MoRu7 in P-6m2, dilute Al solute | DFT (r2SCAN) (remark: it replaces Ru) | heat of solution ΔH_sol at the solubility limit 0.93 eV | volume change 0.7 Å³ per solute atom
BaPdS2 in Cmcm, no. 63, V_Pd⁰ defect, Pd-rich | r2SCAN+rVV10 | ΔM_tot 0.0 Bohr magnetons
Rb3GePSe7 in P-1, no. 2, As_Se defect, 2i site at (0.04, 0.93, 0.69) | r2SCAN+rVV10 with HSE06 band edges | ZPL energy for electron capture by the 0 charge state 1.28 eV | relaxation energy for electron capture in charge state 0 0.37 eV | mean energy of the phonons coupled to electron capture by a center of charge 0 27 meV | lower-bound Huang-Rhys factor for capture of an electron by the defect with charge 0 13.9 | classical electron capture barrier for charge state 0 0.55 eV | photoluminescence peak energy for radiative recombination of a conduction-band electron with the defect in charge state 0 0.91 eV
double perovskite Bi2NiMnO6(010) surface in P21/c, no. 14, O termination above O, from the bulk band edges | r2SCAN+U | E_vac − E_CBM 4.7 eV
Co6Ge2B(010) surface in Amm2, no. 38, Co termination above Ge | DFT (r2SCAN) | surface energy 1.4 J m-2
monazite-type SrSeO4 | r2SCAN with HSE06 band edges (remark: only lower bounds) | p-type pinning energy E_pin(p) − E_VBM 1.80 eV
La2BiCuS5 in Pnma, (101) surface, ending in LaS over Bi, from the bulk band edges | DFT (r2SCAN) | E_vac − E_CBM 3.9 eV
BiFeIrO6(10-12) surface in P-31c, no. 163, O termination above O, O and O | DFT (r2SCAN) | atom-projected moment m of the Ir atoms closest to the surface 0.62 Bohr magnetons | atom-projected moment m of the Fe atoms closest to the surface 3.52 Bohr magnetons
MnHP2O7(001) surface in P21/c, no. 14, Mn termination above HO4 | r2SCAN+U | surface energy 0.6 J m-2
L12 TaRh3(110) surface in Pm-3m, no. 221, half a plane of Rh termination above TaRh | DFT (r2SCAN) | isotropic surface stress f (tensile positive) 1.5 N/m
Cu2HgSiSe3S(010) surface in Cm, no. 8, Cu termination above Se, from the bulk band edges | hybrid DFT (HSE06) | E_vac − E_CBM 4.9 eV
SnTe in Pnma, no. 62, V_Sn defect | r2SCAN+rVV10 with HSE06 band edges | transition level ε(0/-) measured from the VBM 0.00 eV | transition level ε(0/-) measured down from the CBM 0.46 eV | transition level ε(-/2-) measured from the VBM 0.01 eV | transition level ε(-/2-) measured down from the CBM 0.46 eV
rhombohedral LaAlO3 in R-3c, no. 167, He interstitial migration, q = 0 | hybrid DFT (HSE06) | 3D migration barrier 0.89 eV
rutile TiO2, Cu interstitial migration, q = +1 | hybrid DFT (HSE06) (remark: this method missed its lab check) | migration energy Em parallel to [0 0 1] 0.10 eV
FeCo(111) surface in Fd-3m, no. 227, Fe termination above Co | DFT (r2SCAN) | isotropic surface stress f (tensile positive) 2.4 N/m
SrS2(100) surface in I4/mcm, no. 140, half a plane of Sr termination above S, from the bulk band edges | DFT (r2SCAN) | ionisation energy 3.8 eV